LaSc0.25Ga0.75O3/LaScO3 heterojunction, (001) orientation, at the in-plane lattice constant of K0.5Ag0.5TaO3 by a dielectric-dependent hybrid with spin–orbit coupling (remark: this method failed a lab check: barrier for electrons) -> electron barrier from the first layer into the second -0.153 eV
AlP0.4375As0.5625/GaAs heterojunction, (001) orientation, at the in-plane lattice constant of AlP0.4375As0.5625 by HSE06 with spin–orbit coupling -> electron barrier from the first layer into the second 0.190 eV, hole barrier from the first layer into the second -0.849 eV, computed first layer's gap 2.04 eV, computed second layer's gap 1.38 eV
Ga0.875In0.125N/Ga0.3125Al0.6875N heterojunction, (0001) orientation, at the in-plane lattice constant of GaN by HSE06 with spin–orbit coupling -> electron barrier from the first layer into the second 1.17 eV, computed first layer's gap 2.75 eV, computed second layer's gap 4.45 eV
Cd0.6875Zn0.3125Se/Cd0.4375Mg0.5625S0.9375Se0.0625 heterojunction, (001) orientation, at the in-plane lattice constant of InP by HSE06 with spin–orbit coupling -> electron barrier from the first layer into the second 0.601 eV, hole barrier from the first layer into the second 0.884 eV, computed first layer's gap 1.56 eV, computed second layer's gap 3.04 eV